DFT results

barium lead fluoride BaPb2F6 (#71) by r2SCAN+U => bulk modulus B_0 71 GPa
intermetallic Cs2CuAu2 (#64) by r2SCAN+rVV10 => bulk modulus B_0 31 GPa
lead cadmium ruthenium oxide Pb3CdRu4O14 (#53) by r2SCAN meta-GGA => bulk modulus B_0 154 GPa
VO2F (#14) by r2SCAN+U+rVV10 => bulk modulus B_0 25 GPa
aluminum titanium oxide Al2TiO5 (#62) by r2SCAN meta-GGA => bulk modulus B_0 207 GPa
CsZr6GaSi9Te2 (#115) by r2SCAN+rVV10 => bulk modulus B_0 94 GPa
intermetallic HfPtGa (#190) by r2SCAN meta-GGA => bulk modulus B_0 179 GPa
intermetallic VNi12CuZn2 (#123) by r2SCAN meta-GGA => bulk modulus B_0 207 GPa
indium molybdenum oxide InMo3O6 (#2) by r2SCAN meta-GGA => bulk modulus B_0 70 GPa
copper chromium oxide CuCrO4 (#74) by r2SCAN+U => bulk modulus B_0 60 GPa
sodium magnesium niobium oxide Na3Mg2NbO6 (#12) by GGA-PBEsol => bulk modulus B_0 105 GPa
barium copper titanium oxide Ba4CuTi3O12 (#12) by r2SCAN+U => bulk modulus B_0 137 GPa